Calculated properties

| Formula | Case | Theory | Remark | Average O 1s XPS binding-energy shift (initial-state approximation, referenced to the same atoms without the defect) [eV] |
|---|---|---|---|---|
| non-crystalline InGaZnO4 formed by cooling at 3 kelvin per picosecond | 18 O atoms (those within 4 Å of the defect) at an O vacancy holding one H (charge -1; as H on metal; the missing O was bonded to 1 In, 1 Ga and 2 Zn; nearest metals Ga at 1.2 Å, Ga at 1.7 Å, Ga at 2.8 Å, Zn at 3.0 Å and In at 3.3 Å) | r2SCAN meta-GGA | not checked against measurements; a learned potential made the glass; it may ionize in a larger cell; metals trap two of the electrons, and in HSE06 such forms are almost never as stable as charge +1; without the cell's charged background, about 0.2 eV higher per unit of positive charge | -0.11 |